Relaxed structures from a DFT study of a Ga dangling bond (backed by three As) near the interface of Al2O3 on In0.5Ga0.5As(110)

They can include metastable forms and reference structures, such as a clean host or a free molecule. Learned potentials proposed many of the starting structures, and made any amorphous part.

A reaction's end (Al60As54Ga30H5In24O90, charge +1), relaxed in HSE06:
263
Lattice="11.849 0 0 0 12.4576 0 0.4713 -0.3127 30.4117" pbc="T T T"
As 1.655 4.14 0.145
As 1.628 8.238 0.187
As 7.357 8.262 0.181
As 1.64 -0.003 0.306
As 7.815 4.139 0.429
Ga 3.1 6.202 0.486
Ga 9.07 1.906 0.649
Ga 8.896 6.456 0.662
Ga 8.944 10.023 0.728
Ga 2.732 10.308 0.82
As 7.747 12.279 0.826
Ga 2.767 2.112 0.875
H 8.571 12.291 2.101
In 0.227 4.135 2.351
In 0.279 8.223 2.434
In 6.121 4.17 2.494
In 6.063 8.216 2.466
In 0.171 12.367 2.484
As 10.496 2.037 2.626
As 4.47 2.122 2.629
As 4.447 6.17 2.578
As 10.446 6.203 2.556
As 10.46 10.247 2.639
As 4.416 10.263 2.604
In 5.849 12.402 2.691
Ga 9.007 2.02 4.641
As 1.696 4.119 4.571
As 7.668 4.108 4.612
Ga 9.041 6.188 4.627
As 1.745 8.22 4.614
As 7.638 8.243 4.581
As 1.732 12.399 4.612
Ga 3.068 2.055 4.692
Ga 3.131 6.155 4.653
Ga 3.075 10.309 4.683
Ga 9 10.317 4.651
As 7.606 12.403 4.664
In 0.128 -0.051 6.676
As 10.376 2.014 6.713
In 0.118 4.094 6.658
In 6.07 4.094 6.698
As 4.47 6.159 6.725
As 10.38 6.169 6.713
In 0.116 8.246 6.657
In 6.063 8.234 6.676
As 4.477 10.319 6.715
As 10.379 10.331 6.704
In 6.051 -0.047 6.767
As 4.455 2.029 6.754
As 1.702 8.25 8.746
Ga 3.079 10.32 8.748
As 1.716 -0.056 8.765
As 7.65 -0.05 8.837
Ga 3.07 2.031 8.813
Ga 9.023 2.019 8.795
As 1.694 4.095 8.768
As 7.654 4.087 8.792
Ga 3.066 6.17 8.757
Ga 9.018 6.167 8.789
As 7.66 8.244 8.763
Ga 9.014 10.331 8.767
In 11.974 -0.054 10.838
As 4.462 6.16 10.801
In 6.053 8.227 10.823
In 11.963 8.253 10.825
As 4.487 10.319 10.779
As 10.361 10.332 10.842
In 6.037 -0.035 10.902
As 4.438 2.023 10.904
As 10.369 2.019 10.891
In 6.049 4.086 10.859
In 11.979 4.082 10.869
As 10.384 6.159 10.878
Ga 3.15 10.298 12.825
Ga 8.91 10.353 12.848
As 1.774 -0.09 12.902
Ga 8.963 2.034 12.947
As 1.76 4.091 12.942
Ga 3.122 6.161 12.853
Ga 8.997 6.159 12.937
As 1.757 8.24 12.873
As 7.619 8.222 12.927
As 7.567 -0.015 13.028
Ga 3.117 2.014 13.01
As 7.59 4.109 12.986
In 11.803 -0.107 14.75
As 4.623 10.375 14.831
In 11.938 8.3 14.873
As 10.268 10.275 14.862
As 10.442 2.061 14.954
In 12.032 4.109 15.011
As 4.388 6.16 14.976
As 10.417 6.167 14.993
In 6.053 8.179 15.024
In 6.008 4.078 15.099
As 4.432 2.007 15.184
In 6.251 0.023 15.346
H 2.797 12.017 16.251
Ga 2.634 6.434 16.693
Ga 3.153 9.931 16.674
As 1.523 0.119 16.893
Ga 8.941 10.283 16.945
As 7.905 3.868 16.969
Ga 9.017 6.05 17.024
Ga 2.797 2.216 17.062
As 1.328 8.438 17.125
As 7.58 8.093 17.182
Ga 9.565 1.838 17.268
As 1.445 4.322 17.323
As 7.839 0.007 17.467
H 3.859 10.472 17.974
H 7.124 3.982 18.259
O 3.578 6.645 18.348
O 10.342 9.97 18.302
O 10.795 2.819 18.459
O 3.405 1.478 18.883
O 9.956 5.545 18.869
O 10.564 0.46 18.994
Al 11.309 4.432 19.116
O 4.986 4.069 19.152
Al 10.998 11.314 19.233
Al 2.148 0.139 19.297
Al 3.802 5.291 19.427
Al 3.863 7.848 19.603
Al 7.04 8.449 19.633
O 5.147 9.045 19.575
Al 9.74 9.096 19.741
O 8.056 9.875 19.701
O 0.838 11.171 19.665
O 8.756 7.66 19.887
Al 11.18 1.803 19.956
Al 4.028 2.689 20.01
O 6.273 11.565 20.085
O 2.777 4.089 20.234
O 3.218 11.278 20.241
O 1.128 1.348 20.265
Al 8.992 6.028 20.274
O 2.291 8.367 20.345
O 5.935 2.297 20.423
Al 6.239 4.015 20.418
O 0.708 5.702 20.424
Al 4.87 10.614 20.375
O 4.529 6.508 20.535
Al 1.892 10.108 20.533
O 7.343 5.385 20.553
O 10.941 3.595 20.744
O 11.29 8.538 20.671
Al 6.318 0.675 20.782
O 10.09 10.736 20.771
Al 8.089 11.195 20.785
Al 0.785 7.39 20.917
O 8.051 0.522 21.115
O 6.684 7.955 21.397
Al 1.659 4.613 21.503
Al 5.937 6.321 21.624
O 10.674 1.175 21.676
O 3.546 2.14 21.679
Al 1.856 1.781 21.806
O 5.434 4.503 21.923
O 9.83 5.923 21.882
Al 11.182 9.935 21.993
O 5.228 0.402 22.082
O 1.192 9.971 22.147
O 4.975 10.179 22.128
Al 9.022 1.402 22.238
Al 10.217 4.191 22.255
O 7.759 10.482 22.411
O 1.136 3.197 22.521
O 8.751 3.132 22.613
Al 6.458 9.253 22.572
O 2.619 5.439 22.723
O 0.57 7.08 22.719
O 1.411 0.495 22.964
Al 4.815 1.964 23.011
Al 10.632 7.138 23.023
Al 11.464 0.413 23.063
O 5.192 6.588 23.185
O 10.421 8.867 23.19
O 11.039 11.231 23.302
Al 4.75 11.604 23.259
Al 4.315 5.026 23.351
O 8.949 0.43 23.713
O 11.141 4.384 23.729
Al 1.96 9.664 23.724
O 2.887 8.181 23.829
O 6.445 1.955 23.89
Al 1.963 6.617 23.928
Al 7.956 11.389 23.972
Al 7.594 3.285 24.119
O 4.27 3.41 24.051
O 3.196 10.898 24.142
O 4.082 0.727 24.164
O 6.135 8.722 24.193
O 6.255 11.683 24.19
Al 0.469 2.989 24.31
O 11.177 1.558 24.361
Al 4.52 7.646 24.413
Al 2.339 0.556 24.495
O 10.123 6.699 24.636
Al 10.714 10.031 24.608
O 6.931 4.742 24.652
O 3.586 6.024 24.912
O 0.691 9.678 24.913
O 2.061 2.232 24.958
O 8.868 10.27 24.961
Al 9.507 1.275 25.231
Al 5.997 0.653 25.285
Al 11.237 5.328 25.278
O 8.819 2.908 25.353
O 0.903 6.394 25.397
Al 3.689 2.785 25.587
O 12.093 3.832 25.867
Al 6.55 8.491 25.912
O 2.045 -0.201 26.048
O 7.722 0.451 25.95
Al 3.32 11.035 25.989
O 7.523 6.997 26.076
O 4.816 8.164 26.129
Al 9.271 7.018 26.167
O 5.012 1.797 26.339
Al 6.848 5.296 26.284
O 4.934 11.467 26.298
O 10.772 10.307 26.377
Al 3.773 5.607 26.646
O 2.986 3.983 26.742
O 10.195 5.635 26.767
O 2.518 9.708 26.822
Al 0.652 9.943 26.774
Al 8.983 10.088 26.788
O 10.088 1.408 26.878
O 7.136 9.808 26.919
O 5.366 5.423 27.061
Al 1.178 6.815 27.147
Al 8.983 3.043 27.157
Al 1.319 3.664 27.27
O 9.448 8.361 27.285
O 2.895 6.961 27.434
O 7.725 4.294 27.481
Al 3.732 8.564 27.516
O 12.148 8.273 27.584
Al 7.925 0.331 27.718
Al 5.758 10.728 27.682
Al 1.757 0.311 27.84
O 0.944 1.968 27.828
O 0.739 5.268 27.952
O 0.496 11.449 27.963
O 9.075 11.458 27.974
Al 4.962 1.199 28.084
O 3.4 0.528 28.237
Al 11.084 1.846 28.242
O 6.287 -0.131 28.287
O 8.04 1.979 28.266
O 10.403 3.496 28.313
Al 10.854 5.199 28.354
O 4.737 9.581 28.47
Al 10.664 8.246 28.622
Al 10.72 11.473 28.784
Al 6.95 3.306 28.853
O 5.431 2.556 29.026
O 10.509 6.598 29.349
O 10.692 0.7 29.499
O 10.578 9.805 29.487
H 4.647 5.9 29.748

A reaction's end (Al60As54Ga30H5In24O90, charge +1), relaxed in HSE06:
263
Lattice="11.849 0 0 0 12.4576 0 0.4713 -0.3127 30.4117" pbc="T T T"
As 1.665 4.144 0.141
As 1.637 8.24 0.185
As 7.359 8.263 0.186
As 1.649 0.001 0.304
As 7.816 4.139 0.43
Ga 3.111 6.206 0.484
Ga 9.072 1.907 0.651
Ga 8.898 6.457 0.666
Ga 8.947 10.022 0.732
Ga 2.74 10.31 0.816
As 7.752 12.278 0.826
Ga 2.781 2.118 0.869
H 8.58 12.29 2.098
In 0.238 4.137 2.347
In 0.288 8.223 2.433
In 6.131 4.172 2.5
In 6.07 8.218 2.471
In 0.183 12.369 2.484
As 10.506 2.039 2.623
As 4.48 2.123 2.627
As 4.456 6.17 2.578
As 10.456 6.203 2.554
As 10.472 10.249 2.636
As 4.423 10.265 2.603
In 5.859 12.402 2.692
Ga 9.023 2.021 4.641
As 1.708 4.12 4.567
As 7.683 4.109 4.614
Ga 9.056 6.189 4.628
As 1.757 8.22 4.613
As 7.653 8.245 4.581
Ga 9.015 10.318 4.649
As 1.744 12.401 4.613
Ga 3.081 2.057 4.689
Ga 3.142 6.155 4.651
Ga 3.086 10.31 4.683
As 7.622 12.404 4.66
In 0.146 -0.05 6.681
As 4.472 2.031 6.748
As 10.394 2.015 6.712
In 0.135 4.096 6.657
In 6.088 4.094 6.702
As 4.488 6.159 6.719
As 10.396 6.171 6.714
In 0.133 8.246 6.659
In 6.079 8.235 6.678
As 4.493 10.319 6.713
As 10.398 10.332 6.7
In 6.067 -0.045 6.762
As 1.726 8.249 8.746
Ga 3.097 10.321 8.746
As 1.736 -0.054 8.77
As 7.672 -0.05 8.825
Ga 3.091 2.034 8.808
Ga 9.043 2.021 8.795
As 1.715 4.099 8.763
As 7.674 4.089 8.796
Ga 3.091 6.17 8.753
Ga 9.039 6.169 8.793
As 7.679 8.245 8.763
Ga 9.035 10.33 8.762
In 11.999 -0.055 10.848
As 4.487 6.16 10.797
In 6.083 8.225 10.831
In 11.993 8.253 10.829
As 4.516 10.318 10.773
As 10.391 10.328 10.83
In 6.06 -0.03 10.886
As 4.462 2.027 10.894
As 10.401 2.022 10.884
In 6.078 4.087 10.871
In 12.004 4.087 10.867
As 10.408 6.165 10.882
Ga 3.138 6.16 12.843
Ga 3.179 10.314 12.817
Ga 8.948 10.346 12.835
As 1.781 -0.09 12.92
Ga 9.014 2.033 12.949
As 1.782 4.087 12.937
Ga 9.029 6.171 12.947
As 1.779 8.247 12.886
As 7.639 8.227 12.942
As 7.622 -0.015 12.985
Ga 3.14 2.005 12.998
As 7.636 4.109 12.991
In 11.853 -0.1 14.833
As 4.675 10.403 14.833
In 11.94 8.307 14.884
As 10.291 10.291 14.862
As 10.471 2.058 14.983
In 12.072 4.096 15.022
As 4.418 6.15 14.952
As 10.451 6.157 15.014
In 6.046 8.181 15.031
As 4.484 2.009 15.144
In 6.051 4.081 15.1
In 6.307 0.061 15.276
Ga 2.791 10.3 16.301
Ga 2.663 6.415 16.656
As 1.645 -0.069 16.911
Ga 8.944 10.275 16.929
Ga 2.85 2.068 17.022
As 7.928 3.847 16.986
Ga 9.033 6.032 17.036
As 1.436 8.492 17.116
As 7.592 8.08 17.17
Ga 9.613 1.802 17.311
As 1.499 4.262 17.312
As 7.846 0 17.426
H 4.508 11.637 17.819
H 5.248 11.653 17.947
H 7.127 3.987 18.263
O 3.564 6.619 18.325
O 10.33 9.986 18.302
O 10.828 2.83 18.471
O 3.373 1.462 18.906
O 9.963 5.552 18.877
O 10.476 0.491 19.032
Al 11.326 4.446 19.135
O 4.97 4.051 19.155
Al 10.957 11.345 19.23
Al 2.083 0.136 19.298
Al 3.785 5.276 19.413
O 5.082 9.072 19.499
Al 3.827 7.843 19.562
Al 7.024 8.453 19.601
Al 9.723 9.103 19.735
O 8.034 9.88 19.681
O 0.774 11.187 19.73
O 8.74 7.665 19.892
Al 11.157 1.823 19.98
Al 4.002 2.681 20.015
O 3.187 11.217 20.148
O 6.263 11.554 20.114
O 2.76 4.086 20.24
O 1.095 1.354 20.283
Al 8.977 6.03 20.272
O 2.254 8.338 20.329
O 5.917 2.289 20.445
Al 6.224 4.007 20.42
O 0.68 5.682 20.413
Al 4.845 10.607 20.369
O 7.324 5.386 20.544
O 4.501 6.512 20.511
Al 1.852 10.08 20.513
O 11.277 8.538 20.661
Al 6.298 0.667 20.806
O 10.908 3.598 20.757
O 10.054 10.732 20.774
Al 8.076 11.186 20.788
Al 0.758 7.375 20.914
O 8.029 0.514 21.133
O 6.633 7.97 21.356
Al 1.645 4.609 21.509
Al 5.905 6.327 21.599
O 10.653 1.182 21.695
O 3.522 2.142 21.689
Al 1.833 1.783 21.817
O 5.413 4.512 21.916
O 9.805 5.925 21.887
Al 11.171 9.938 21.983
O 5.181 0.387 22.082
O 1.185 9.954 22.145
O 4.942 10.169 22.12
Al 8.999 1.399 22.25
Al 10.186 4.191 22.267
O 7.739 10.466 22.41
O 1.114 3.2 22.53
O 8.722 3.129 22.622
Al 6.431 9.248 22.558
O 2.607 5.437 22.723
O 0.549 7.06 22.713
O 1.394 0.496 22.975
Al 4.79 1.955 23.016
Al 10.613 7.137 23.024
Al 11.446 0.412 23.073
O 5.175 6.595 23.17
O 10.413 8.866 23.182
Al 4.308 5.025 23.349
O 11.029 11.227 23.298
Al 4.726 11.591 23.264
O 8.932 0.42 23.721
O 11.112 4.38 23.739
Al 1.948 9.658 23.723
O 2.87 8.173 23.829
O 6.424 1.943 23.885
Al 1.949 6.611 23.927
O 4.255 3.409 24.05
Al 7.939 11.376 23.969
Al 7.564 3.278 24.126
O 3.187 10.885 24.147
O 4.063 0.722 24.178
O 6.121 8.718 24.183
O 6.237 11.675 24.184
Al 0.446 2.989 24.318
O 11.16 1.554 24.375
Al 4.506 7.644 24.407
Al 2.318 0.564 24.506
O 10.11 6.704 24.64
Al 10.703 10.027 24.603
O 6.896 4.733 24.661
O 3.582 6.02 24.91
O 0.678 9.673 24.912
O 2.044 2.238 24.965
O 8.854 10.26 24.957
Al 9.482 1.268 25.238
Al 5.972 0.637 25.291
Al 11.221 5.329 25.282
O 8.793 2.902 25.358
O 0.891 6.391 25.396
Al 3.678 2.787 25.589
O 12.077 3.834 25.873
Al 6.537 8.492 25.904
O 7.702 0.444 25.955
Al 3.308 11.037 25.991
O 2.028 -0.204 26.051
O 7.509 6.997 26.073
O 4.802 8.169 26.122
Al 9.256 7.02 26.17
O 5.003 1.801 26.342
Al 6.831 5.297 26.291
O 4.925 11.476 26.296
O 10.759 10.31 26.372
Al 3.763 5.609 26.646
O 2.976 3.985 26.743
O 10.179 5.637 26.769
O 2.506 9.711 26.823
Al 0.639 9.944 26.773
Al 8.971 10.089 26.786
O 10.067 1.405 26.883
O 7.122 9.809 26.913
O 5.353 5.434 27.074
Al 1.165 6.815 27.147
Al 8.965 3.042 27.161
Al 1.309 3.664 27.272
O 9.435 8.363 27.288
O 2.883 6.963 27.43
O 7.709 4.295 27.487
Al 3.72 8.564 27.513
O 12.135 8.273 27.582
Al 7.912 0.331 27.722
Al 5.748 10.73 27.68
Al 1.744 0.31 27.846
O 0.931 1.968 27.829
O 0.726 5.269 27.953
O 0.483 11.448 27.965
O 9.062 11.456 27.975
Al 4.952 1.202 28.087
O 3.39 0.529 28.23
Al 11.071 1.846 28.241
O 6.274 -0.131 28.291
O 8.023 1.978 28.271
O 10.389 3.496 28.313
Al 10.842 5.199 28.355
O 4.726 9.584 28.465
Al 10.652 8.247 28.621
Al 10.708 11.473 28.785
Al 6.937 3.306 28.861
O 5.418 2.555 29.036
O 10.502 6.598 29.349
O 10.685 0.7 29.499
O 10.572 9.805 29.487
H 4.659 5.905 29.748
